Task: estimate the r2SCAN ΔSCF on r2SCAN+rVV10 geometries result for an O atom (in C4H10AlO4; bonded to C and Al; accepting an H bond from O) of the adsorbed product of the step O-AlMe(OiPr)* + O3 → O-Al(OiPr)(OOOMe)* (earlier: AlMe2(OiPr) monomer binds at O-H and loses Me as CH4) on α-cristobalite SiO2(101) with 4.9 single silanols per nm² (coverage 0.61 per nm²) (remark: not checked against measurements; the product may have lower forms).
Answer: O 1s core-level shift (CLS) referenced to the O with bonded neighbors C and Al in the free Me2Al(OiPr) molecule 0.29 eV, initial-state part of the O 1s shift (relative to O bonded to C and Al in gaseous AlMe2(OiPr)) 0.89 eV and final-state (screening) part of the O 1s shift (relative to O bonded to C and Al in gaseous AlMe2(OiPr)) -0.60 eV

Task: estimate the hybrid DFT (HSE06) result for the complex formed by an interstitial hydrogen atom and an interstitial hydrogen atom (H_i–H_i) in sinoite (disilicon dinitride oxide) (charge +1, spin 1/2, about C1 symmetry, nucleus: H with 1 H at 1.52 Å, part of the defect and with the most spin) (remark: this charge is never the stable one).
Answer: ¹H HFC Axx (principal value of smallest magnitude) 1355 MHz, ¹H hyperfine parameter A2 (principal values ordered by magnitude) 1358 MHz and largest-magnitude eigenvalue of A(¹H) 1368 MHz

Q: What does PBEsol + Boltzmann transport with a constant relaxation time give for Ba3 Cd2 Sb4 (No. 12) (crystal structure from r²SCAN, cell edges b, c, a in order of increasing length) (remark: the same calculation in r2SCAN missed its lab check on Hall coefficients for a constant mean free path; without dispersion, so weakly bound layers or chains may lie too far apart; so anisotropic that a polycrystal's value can lie far from the mean)?
A: The orientationally averaged weak-field ordinary Hall coefficient at 295 K is 38.4 ×10⁻¹⁰ m³/C.

Task: estimate the rev-vdW-DF2 result for the CHCHCHCHC* + O* → CCHCHCHC* + OH* step on the (0001) surface of Co (remark: this method missed its lab check; the program warned about an electronic state).
Answer: activation energy Ea (reference: reactants adsorbed separately) 1.06 eV

Task: estimate the hybrid DFT (HSE06) result for the •Si≡O3 defect near the SiO2/Si(001) interface (a-SiO2 side of interface 1, d = 3.1 Å) (remark: one site in one model).
Answer: net spin moment, q = 0 1 μ_B, distance from the Si atom to its nearest bonded neighbor, O, in the 0 charge state 1.62 angstrom, partial charge of the silicon atom from intrinsic atomic orbitals, charge state 0 1.40 e and largest Hirshfeld atomic magnetic moment, on Si, in charge state 0 0.72 μ_B

Task: estimate the B2GP-PLYP-D3(BJ)//ωB97X-D3(BJ) result for the gas-phase dissociation tBu-dad → (CH3)3CNCHCHN + tBu (parent molecule: 1,4-di-tert-butyl-1,4-diazabutadiene) (remark: not checked against measurements).
Answer: bond cleavage energy at 0 K 3.19 eV

Q: What does r2SCAN+rVV10 give for a shorted capacitor of tetragonal (P4mm) PbTiO3 (001) between SrO-ended SrVO3(001) electrodes (17 cation planes thick, ending in TiO2, cubic perovskite SrVO3 strained to fit the film, abrupt single-domain model) (remark: this method missed its lab check; sensitive to spin; carriers spilled into the film in r2SCAN+rVV10, so barriers and fields reflect a pinned band edge, not the interface; includes any change in the interface's bonding)?
A: The ΔφBn on switching P from pointing toward the electrode to pointing away from it is 1.37 eV, the thick-film-scaled change in the interfacial barrier EC − EF on ferroelectric switching (P away from minus toward the electrode) is 1.99 eV and the effective electrode screening length (λ_eff) is 0.096 angstrom.

Q: What does ωB97M-V without VV10//ωB97X-D3(BJ) give for gaseous CoCl(CO) (name: carbonylchlorocobalt) (remark: not checked against measurements)?
A: The isotropic static electronic polarizability is 8.82 Å3.

Task: estimate the DD-PBE0 on HSE06 geometries result for an oxygen divacancy (V_O–V_O) in hexagonal lanthanum(III) oxide (No. 164) (charge +1, spin 1/2, on the O site with 6 La at a mean 2.73 Å and the O site with 4 La at a mean 2.39 Å, about Cs symmetry, nucleus: La with 6 O at 2.33 to 2.74 Å, 6.69 Å from the atom with the most spin) (remark: hardly checked against measurements for such a metal; the orbital term is left out, and may be large; the isotropic part lacks core polarization).
Answer: isotropic HFCC for lanthanum-139 76.3 MHz and anisotropic HF constant b of ¹³⁹La (defined by A∥ = a + 2b) 14.3 MHz

Q: What does DFT (PBEsol) give for polar o-Hf0.5Zr0.5O2 with 3.12% of the cations replaced by Mg and 1.56% of the O sites left vacant as compensation (ε = -3% (biaxial), (111) film, Zr16Hf15MgO63 SQS supercell, uniform P reversal, spacer and polar layers trading places) (remark: the same calculation in r2SCAN+rVV10 missed its lab check; real films switch at far lower fields)?
A: The forward intrinsic coercive field (maximum-slope estimate from the switching path) is 8.7 MV/cm and the intrinsic switching field from the maximum slope of the energy path, backward is 6.0 MV/cm.

Task: estimate the r2SCAN-D4//ωB97X-D3(BJ) result for the gas-phase dissociative electron attachment e⁻ + CBr2I → CBrI + Br⁻ (remark: not checked against measurements).
Answer: Eth (thermochemical, 0 K) -0.80 eV

Q: What does RPBE ΔSCF on r2SCAN+rVV10 geometries give for a surface Ru atom (bonded to 9 Ru, and to O and C of the adsorbate; level with the adsorbate-free surface's top heavy atom; one of 2 alike) beside intact adsorbed CoCp(CO)2 on clean Ru(0001) surface (θ = 0.99 nm⁻²) (remark: its lab check passed, but had no case like this; at best metastable, as a reacted form is lower)?
A: The BE(Ru 3d5/2) relative to the Fermi edge with single-line experimental calibration is 279.91 eV and the EB(Ru 3d5/2) − EB(substrate Ru 3d5/2) is -0.09 eV.

Task: estimate the ωB97X-D3(BJ) result for the reactant complex of the gas-phase reaction MoO2Br2 + cyclo[NHSiH2NHSiH2] → MoO2(cyclo[NSiH2NHSiH2])Br + HBr (singlet; second reactant: a molecular model of a silazane ring of two Si; surface modeled: silicon nitride).
Answer: Hirshfeld charge of the first reactant fragment -0.20 e

Task: estimate the transition-state theory on rev-vdW-DF2//r2SCAN+rVV10 result for the reaction RuO3(OH)* + H2 → RuHO2(OH)2* on TiN(111), with a full layer of O in the places of the next N, and H on one O in three, carrying the product of O-H* + RuO4 → O* and (RuO4·H)* (0.93 nm² cell, gas at 10 Pa) (remark: not checked against measurements; a structure isn't fully relaxed; includes a rearrangement of the surface; the adsorbed molecule has a nearly broken bond; the product can fall back, so it assumes a further step that takes 1 s; the reference surface relaxed to a lower form).
Answer: log10 of the net rate per site in s⁻¹ at 150 °C, ignoring competing reactions -0.4, log10 of the net rate per site in s⁻¹ at 250 °C, ignoring competing reactions -1.7, log10 of the net rate per site in s⁻¹ at 350 °C, ignoring competing reactions -3.2 and log10 of the net rate per site in s⁻¹ at 450 °C, ignoring competing reactions -4.2

Task: estimate the scalar-relativistic Hartree-Fock result for an isolated neutral Li–Lu atom pair (lowest state found, referenced to the free atoms) (remark: not checked against measurements).
Answer: pair interaction energy at an interatomic distance of 0.125 Å 9023.0 eV, pair interaction energy at an interatomic distance of 0.15 Å 6458.3 eV, pair interaction energy at an interatomic distance of 0.2 Å 3579.3 eV, pair interaction energy at an interatomic distance of 0.25 Å 2158.9 eV, pair interaction energy at an interatomic distance of 0.3 Å 1398.6 eV and pair interaction energy at an interatomic distance of 0.35 Å 953.6 eV

Task: estimate the HSE06-D3(BJ)//r2SCAN+rVV10 result for the reaction H* → H(g) (desorption of a radical) at a surface Si atom at a step's edge on 4H-SiC(000-1) with bilayer steps and an adsorbed H layer (2.62 nm² surface cell) (remark: not checked against measurements).
Answer: ΔE_des 3.93 eV

Q: What does DFT (r2SCAN) give for interstitial Ar in α-Al2O3 (R-3c) (remark: the guest may have taken a host atom's site)?
A: The nearest-neighbour Ar–Al distance, charge state +2 is 2.19 angstrom.

Q: What does hybrid DFT (HSE06) give for an O vacancy near the interface of SiO2 on the polar faces of 4H-SiC (0.4 Å into the amorphous SiO2 from interface 2, the C face, (000-1), of 4H-SiC against SiO2, total charge 0, reaction: Si-C + H2 → Si-H + H-C) (remark: one path at one site in one model; not checked against measurements)?
A: The activation energy of the forward reaction is 0.85 eV, the reverse barrier is 2.76 eV and the ΔE = E_final − E_initial is -1.91 eV.

Task: estimate the DFT (r2SCAN) result for an O atom (bonded to 1 In and 3 Zn; 2.91 Å from the defect) at an O vacancy holding one H (charge +1; as H on metal; the missing O was bonded to 2 In and 2 Zn; nearest metals Zn at 1.9 Å, In at 2.1 Å, In at 2.3 Å, Zn at 2.9 Å and Zn at 3.5 Å) in amorphous In-Zn oxide (In:Zn = 1:2) (remark: not checked against measurements; a learned potential made the glass; without the cell's charged background, about 0.2 eV higher per unit of positive charge; with the core hole its sign may differ).
Answer: O 1s BE shift (initial state only) vs. mean O BE of the defect-free film -0.13 eV and O 1s binding energy shift in the initial-state approximation, relative to the same atom without the defect 0.15 eV

Task: estimate the r2SCAN+rVV10 result for the reaction Si-C + H2 → Si-H + H-C of one molecule with one Si-C bond in a-SiC:H with 42 at.% H (modeled as Si40C44H60) (single typical site, bond length 1.89 Å, first shell of target Si: 4 C, of leaving C: 2 H and 2 Si, angles to the bond at C: 105°, 107°, 115°) (remark: this method missed its lab check on reaction energies; the glass is a bond-switching model).
Answer: ΔG of reaction at 25 °C, 1 bar per gas 1.13 eV, ΔG of reaction at 400 °C, 1 bar per gas 1.59 eV and ΔG of reaction at 900 °C, 1 bar per gas 2.22 eV

Task: estimate the PBE0-D3(BJ) result for the gas-phase reaction PH2I → PH + HI (remark: not checked against measurements).
Answer: molar enthalpy of reaction, Δ_rH_m, at 298 K 242.0 kJ mol⁻¹ and ΔS_rxn at 298 K and 1 bar 127 J/(mol K)

Task: estimate the DD-PBE0 on r2SCAN geometries result for an additional nickel atom in the amorphous Al2O3 matrix (lowest-energy site per supercell, averaged over supercells) (remark: not checked against measurements; a learned potential made the glass; this method may prefer other sites).
Answer: ε(1+/2+) − Ev 4.19 eV

Task: estimate the LAK result for B11 TiAu (P4/nmm) (r2SCAN structure).
Answer: ρλ along the a axis at constant λ 11.2 ×10⁻¹⁶ Ω m², ρ₀λ product along c (constant mean free path approximation) 27.3 ×10⁻¹⁶ Ω m² and ρ×λ figure of merit (constant mean free path, from the isotropic average of the conductivity tensor) 13.9 ×10⁻¹⁶ Ω m²

Task: estimate the ωB97X-D3(BJ) result for gaseous Al(dmae)⁺ (doublet, cation of: (2-dimethylaminoethoxo)aluminium).
Answer: zero-point vibrational energy (ZPVE) 4.016 eV

Task: estimate the r2SCAN+rVV10 result for a neutral B atom on C's site in H-terminated 4H-SiC(11-20) (1.07 nm² surface cell).
Answer: average B–host bond length in the topmost atomic layer 2.01 angstrom, average bond length between B in the second atomic layer and its host neighbors 1.96 angstrom, d_mean of the B–host bonds, B in the 3rd atomic layer 1.95 angstrom, mean length of the B atom's bonds to the host (in the fourth atomic layer) 1.94 Å, mean length of the B atom's bonds to the host (in the fifth atomic layer) 1.94 Å and mean length of the B atom's bonds to the host (in the top atomic layer, without that site's H) 1.95 Å

Task: estimate the hybrid DFT (HSE06) result for an interstitial H2 molecule in amorphous In-Ga-Zn oxide (In:Ga:Zn = 5:1:6) (Fermi energy at the conduction band edge, relative to gaseous H2) (remark: a learned potential made the glass; not checked against measurements).
Answer: standard deviation of the formation energy of intact H2 over void-adjacent sites in charge state 0 0.14 eV

Task: estimate the PBEsol ΔSCF on r2SCAN+rVV10 geometries result for a Cl atom (bonded to Ta; one of 5 alike) of intact adsorbed TaCl5 on Si(100)-2×1 surface saturated with H–Si–Si–OH dimers, all oriented the same way within a row (θ = 0.85 nm⁻²) (remark: not checked against measurements).
Answer: Cl 2p3/2 binding energy shift vs. Ta-bonded Cl in gaseous TaCl5 (Cl–Ta bond length 2.27 Å) -2.83 eV

Q: What does HSE06-D3(BJ)//r2SCAN+rVV10 with a CCSD(T) cluster correction give for the etch step (*Ge)2GeCl2 + HCl(g) → (*Ge)GeCl3 + *GeH (HCl breaking the Ge-Ge back bond; once the site has reacted with 1 Cl2) on Si0.5Ge0.5(100)(2×1) with one Cl per dimer atom (at a site where one Ge atom starts bonded to Cl at 2.14, Cl at 2.25, Ge at 2.43, Ge at 2.53 Å, 1.22 nm² cell) (remark: not checked against measurements; includes the strain of a crowded layer; one random arrangement of the alloy)?
A: The adsorption energy before reaction (negative if bound) is -0.24 eV and the reaction energy relative to the separated reactants is -0.67 eV.

Q: What does B3LYP-D4/C-PCM give for the second transition state in the aqueous cleavage of the Si-F bond of SiH2(SiH3)-F (a cluster model of silicon after a halogen's etch) by water (3 further explicit waters, in pure water, associative path; at this point: 2 H transfers)?
A: The Si-F bond distance (bond to the leaving group) is 1.862 angstrom and the abs(ν_imag) is 428 1/cm.

Q: What does TASK on r2SCAN geometries give for SiGe (space group F-43m) doped with 7.3×10²⁰ cm⁻³ Sb occupying 3.12% of the Ge sublattice (atomically ordered alloy, neutral dopants on a regular lattice, r2SCAN cell of the dopant-free crystal, SOC off) (remark: the same calculation in HSE06 missed its lab check)?
A: The theoretical Δ(EC − EV) on doping for the host-like band edges is -0.032 eV.

Q: What does PBE0-D3(BJ) give for gaseous Bi(NEtMe)3?
A: The permanent dipole moment is 1.10 D, the highest occupied molecular orbital eigenvalue, ε_HOMO is -5.55 eV, the theoretical HOMO-LUMO energy gap is 5.03 eV, the zero-point energy (ZPE) is 865.5 kJ mol⁻¹, the S°(298 K) is 600 J/(mol K) and the harmonic wavenumber of the most intense infrared absorption is 2944 1/cm.

Task: estimate the r2SCAN+rVV10//rev-vdW-DF2 result for the reaction WCp2* → W(Cp)* + (Cp)* on W(110) (remark: this method puts whole depositions too far uphill).
Answer: reaction energy for separately adsorbed reactants and products 0.02 eV